Crystal & System & Functional & Remark & Result \\
\hline
amorphous InGaZnO4 with a surface OH concentration of 6.9 per nm² & reaction O-W(NtBu)2(NMe2)* + H2O → O-W(NtBu)2(OH)* + HNMe2 (co-reactant's ligand exchange; following O-H* + W(NtBu)2(NMe2)2 → O-W(NtBu)2(NMe2)* + HNMe2; the grafted W is bonded to one O and one OH of the surface), lateral cell area of 1.16 nm² & transition-state theory on rev-vdW-DF2//r2SCAN+rVV10 & r2SCAN+rVV10 missed its lab check on barriers; a higher saddle may lie on the way; one patch of a glass that a learned potential made & log10 of the reaction rate per free site in s⁻¹ from the gas at 1 Torr and 200 °C -1.6; log10 of the reaction rate per free site in s⁻¹ from the gas at 1 Torr and 300 °C -1.1; log10 of the reaction rate per free site in s⁻¹ from the gas at 1 Torr and 400 °C -0.7; log10(k/s⁻¹) from the adsorbed state at 100 °C -2.7; log10(k/s⁻¹) from the adsorbed state at 200 °C 0.5; log10(k/s⁻¹) from the adsorbed state at 300 °C 2.5 \\
freestanding (100)-oriented HfO2 thin film 6 cation layers thick, cut from the ferroelectric orthorhombic Pca2_1 phase & polar axis along c, 1 HF adsorbed on each surface per 25 Å² cell & HSE06 on r2SCAN+rVV10 geometries & this method missed its lab check; sensitive to the arrangement of H; the k-mesh can miss a band edge & ionization energy from the bulk VBM averaged over both surfaces 8.85 eV \\
the aqueous reaction HCl + Ti(OH)3(OHf(OH)3) → HfCl(OH)3 + Ti(OH)4 & undissociated molecules at 1 mol/L in pure water, no explicit solvent & ωB97M-V/SMD//B3LYP-D4 & checked against only a few measurements & ΔG at 25 °C -28.1 kJ/mol; E_el(products) − E_el(reactants) -14.4 kJ/mol \\
elementary step CH3NH2* → CH3NH* + H* on the NbSi2(10-12) surface & - & non-spin-polarized r2SCAN+rVV10//rev-vdW-DF2 & the same calculation in rev-vdW-DF2 missed its lab check; these minima needn't be the lowest & E_TS − E_min, with min the local minimum just before the transition state 0.959 eV; transition-state energy relative to the local minimum just after it on the reaction path 0.700 eV \\